Simulation summary

formula, symmetry, case, method, computed band gap [eV]
RbSc5Te2Se6, Cm, -, M06-HF, 6.5
BaSr2Cu, -, "(11-20) film, about 9 Å thick (on the ordered crystal's own axes)", r²SCAN, 0.0
Y2Se3 (10-11) surface, R-3c, d_slab = 8.8 Å, r²SCAN, 2.4
HfTaCN (11-20) surface, P3m1, d_slab = 4.6 Å, PBEsol, 0.0